Computed values

Calculations on rhombohedral O₃RuTi (space group R3c) with r²SCAN yield an electron effective mass of 1.44 electron masses.

With GLLB-SC, we obtain for rhombohedral S₃Se₃TiZr₂ (space group R3) an electron effective mass of 0.60 electron masses.